| Formula | Symmetry | Case | observed | Functional | Formation energy per atom [eV atom⁻¹] |
|---|---|---|---|---|---|
| Sr2Ag(PO4)2 | C2/m | - | - | r2SCAN meta-GGA | -2.6 |
| RhPdPt2 | P4/mmm | - | - | r2SCAN meta-GGA | 0.0 |
| Mn3Sr2BaO9 | P4/mmm | - | - | r2SCAN+U | -2.5 |
| InCdS2Cl | Pmmn | no spin | - | rev-vdW-DF2 | -0.8 |
| EuMgS2 | R-3m | - | - | GGA-PBE | -1.7 |
| Ba2CuNS | I4mm | - | - | r2SCAN+rVV10 | -1.1 |
| Ga2CrSbTe3 | R3m | - | - | r2SCAN+rVV10 | -0.3 |
| BeSiO3 | C222_1 | - | - | r2SCAN meta-GGA | -2.9 |
| Rb2AsTe3 | P2 | - | - | r2SCAN+rVV10 | -0.7 |
| CoBa2SbO6 | P4/mmm | - | - | r2SCAN meta-GGA | -2.2 |
| ZnLi5GeAs | P-6m2 | no spin | - | r2SCAN meta-GGA | -0.6 |
| CeSrN2 | Pmmm | - | - | r2SCAN meta-GGA | -1.3 |
| Ga6NiCe | P4/mmm | - | - | r2SCAN meta-GGA | -0.5 |
| ScMn3O6 | P1 | - | - | r2SCAN+U+rVV10 | -2.4 |
| Ba2Na2Te3 | R-3m | - | - | GGA-PBE | -1.4 |
| Ga6Zn4Sr5 | P-3m1 | - | - | r2SCAN meta-GGA | -0.4 |
| FeNb2B2 | P4/mbm | - | - | GGA-PBE | -0.6 |
| fergusonite NbErO4 | - | - | - | HSE06 hybrid DFT | -3.3 |
| LaLuPt2 | Cmcm | - | - | r2SCAN meta-GGA | -1.3 |
| ReNiSbO6 | P4_2nm | - | - | r2SCAN meta-GGA | -1.5 |
| SnCuSc | F-43m | no spin | - | GGA-PBE | -0.5 |
| Mn5O8 | R-3m | - | - | PBE+U | -1.9 |
| Sc2O3 | R-3c | - | Sc2O3 (Ia-3): formation enthalpy = -1906.7 kJ/mol (298 K) | HSE06 hybrid DFT | -3.7 |
| ordered Ba0.45Sr0.55O | R-3m | - | - | r2SCAN meta-GGA | -2.9 |
| Ir2CrO6 | P4_2/mnm | - | - | r2SCAN meta-GGA | -1.4 |
| GdO2H | P6_3mc | - | - | r2SCAN+rVV10 | -2.7 |
| GaZnAsTe | Pmm2 | - | - | r2SCAN+rVV10 | -0.5 |
| Lu2SbSe3I3 | Cm | - | - | rev-vdW-DF2 | -1.1 |
| W9Ce2O27 | Pmmm | - | - | r2SCAN meta-GGA | -2.5 |
| Rh3La2Si | R-3m | no spin | - | r2SCAN meta-GGA | -0.9 |
| LiAl(CN2)2 | C2/m | - | - | GGA-PBEsol | -0.6 |
| Co2BaS2 | I4/mmm | - | - | r2SCAN meta-GGA | -1.0 |